compound; symmetry; system; method; magnetic moment per atom [Bohr magnetons per atom]
CsCrP2Te7; C2; uniaxial [100] strain of +2%; DFT (PBE); 0.27
La2MoFeSi2; P-4m2; -; DFT (PBE); 0.36
MnZn; Pm-3m; -; r2SCAN meta-GGA; 1.87
Cs6Cr2O7; P2_1/c; -; r2SCAN meta-GGA; 0.00
VPtSe4; P2/m; -; DFT-LDA; 0.20
Hf4CrCN4; R3m; -; r2SCAN meta-GGA; 0.23
BaCdVO4; I4mm; -; DFT-LDA; 0.11
HfTi2VO8; P-4m2; -; r2SCAN meta-GGA; 0.08
InVTe4; P2/m; (001) biaxial strain, ε = +1.5%; PBE+D3(BJ); 0.14
K3BiV2O8; P-3m1; -; PBE+U; 0.00
Ba3CoRhO6; C2/c; -; PBE+U; 0.18
Co5Ni2Cu; P3m1; on the lattice of Co5Ag2Cu; DFT (PBEsol); 1.21